Computed values

According to RPBE//rev-vdW-DF2, the reaction C2* → 2 C* on Al-terminated θ-CuAl2(001) (remark: not checked against measurements) has a surface reaction energy ΔE, each adsorbate in its own cell of -0.02 eV.
According to scalar-relativistic Hartree-Fock, the barium–iridium neutral-atom pair in isolation (lowest-energy electronic solution found, head-on encounter, energy as ECM) (remark: not checked against measurements) has a minimum interatomic separation R_min in a collision at 300 eV of 1.028 Å, a minimum interatomic separation R_min in a collision at 1000 eV of 0.773 Å and a minimum interatomic separation R_min in a collision at 3000 eV of 0.569 Å.
At the HSE06-D3(BJ)//r2SCAN+rVV10 level, the reaction O-H* + GaMe3 → O-GaMe2* + CH4 (first ligand exchange) on hydroxylated monoclinic ZrO2(-111), with 2.3 terminal OH, 2.3 bridging OH and 2.3 H2O per nm² (periodic surface cell, 1.33 nm²) (remark: not checked against measurements) shows a net reaction energy including product desorption, from separated reactants to separated products of -2.09 eV, an E_rxn with the gaseous product still adsorbed, relative to the separated reactants of -2.40 eV and a ΔE_des of the gaseous product of 0.31 eV.
At the scalar-relativistic r2SCAN level, the magnesium–rhodium neutral-atom pair in isolation (energetically lowest electronic state obtained) shows a HOMO energy at 0.5 Å of -4.67 eV, a HOMO energy at 0.6 Å of -5.02 eV, a HOMO energy at 0.7 Å of -5.41 eV, a HOMO energy at 0.8 Å of -4.02 eV, a HOMO energy at 0.9 Å of -3.49 eV and a HOMO energy at 1 Å of -3.31 eV.